First-principles data

Calculations on an O atom (bonded to 2 In and 1 Ga; 2.67 Å from the defect) at interstitial H (charge -1; as H on metal; nearest metals In at 1.9 Å, In at 1.9 Å, Ga at 3.2 Å, Ga at 3.2 Å and Zn at 3.3 Å) in low-density a-InGaZnO4 (ρ = 4.75 g/cm³) with LAK on r²SCAN geometries (remark: such values missed their lab check; a learned potential made the glass; usually not the lowest form at this charge; includes a lasting rearrangement of the glass) yield a C_Q(¹⁷O) of 3.70 MHz.